Simulation summary

At the HSE06 level, orthorhombic tellurium disulfide (P2₁2₁2) shows a calculated E_gap of 1.75 eV.

At the HSE06 level, triclinic K₈MnGa₄Al₃O₁₆(OH)₄ (P1) shows a calculated E_gap of 1.76 eV.

According to r²SCAN, zircon-type ScAsO4 (I41/amd) has a calculated E_gap of 4.70 eV.

According to r2SCAN+U, monoclinic Cu₅Al₃Cr₂O₁₀ (C2/m) has a calculated E_gap of 2.56 eV.

According to HSEsol, orthorhombic Cu₂CdSiTe₂Se₂ (Fmm2) has a calculated E_gap of 1.18 eV.

According to r²SCAN, orthorhombic Rb₂SrBeH₆ (Pmc2₁) has a calculated E_gap of 2.09 eV.

According to r²SCAN, monoclinic Ba₃Zn₃Sc₂S₉ (C2/c) (without spin polarization) has a calculated E_gap of 2.20 eV.

At the HSE06 level, triclinic PbIrO₄ (P1) shows a calculated E_gap of 0.00 eV.

At the HSE06 level, monoclinic Fe₄ZrO₈ (C2) shows a calculated E_gap of 3.25 eV.

According to r2SCAN+rVV10, Si3N4 (I-42m) has a calculated E_gap of 3.54 eV. In experiments on Si3N4 (amorphous), the band gap is 5.0 eV (approximate value).

According to r2SCAN+U, triclinic K₂Ba₂Cu₅Ti₅F₃₆ (P1̄) has a calculated E_gap of 1.31 eV.

At the HSE06 level, rhombohedral YAl(BO₃)₂ (R3̄) shows a calculated E_gap of 7.39 eV.

According to r²SCAN, hexagonal LiNi (P6̄m2) has a calculated E_gap of 0.00 eV.

According to r²SCAN, tetragonal strontium iodide (P4₂/mnm) has a calculated E_gap of 4.29 eV.

According to r²SCAN, tetragonal PtGaSi₂ (I4/mmm) has a calculated E_gap of 0.00 eV.

According to r²SCAN, tetragonal Ta₁₂O₁₁ (I4/mmm) has a calculated E_gap of 0.00 eV.

According to HSE06, tetragonal LiBeP (P4/nmm) has a calculated E_gap of 1.76 eV.

At the r2SCAN+rVV10 level, rhombohedral Y₇O₇Te₂Cl₂F (R3m) shows a calculated E_gap of 0.97 eV.

At the HSE06 level, NaLi4Sc6Cr3O6(CO3)10 (P-1) shows a calculated E_gap of 4.36 eV.

According to r2SCAN+rVV10, orthorhombic CrVSbTe₃ (Pnma) has a calculated E_gap of 0.00 eV.

At the HSE06 level, Y2MnFeO6 (P21/c) shows a calculated E_gap of 2.21 eV.

According to r2SCAN+U+rVV10, tetragonal TaVI₆ (P4₂/m) has a calculated E_gap of 0.16 eV.

According to r2SCAN+rVV10, cubic Pd₂CdPb (Fm3̄m) has a calculated E_gap of 0.00 eV.

At the an optimally tuned hybrid with spin-orbit coupling level, ZnInAsTe (R3m) shows a calculated E_gap of 0.99 eV.